We ran HSE06 on an yttrium-on-zirconium substitution adjacent to hydrogen in an interstitial position in monoclinic zirconium dioxide (P2₁/c) (charge +1, spin 1/2, about C1 symmetry, nucleus: Zr with 7 O at 2.08 to 2.19 Å, 2.08 Å from the atom with the most spin) (remark: a lower, rearranged state exists; the isotropic part lacks core polarization) and found that its Zr-91 spin-dipolar hyperfine constant A_dip (A∥ = A_iso + 2A_dip) is -0.80 MHz.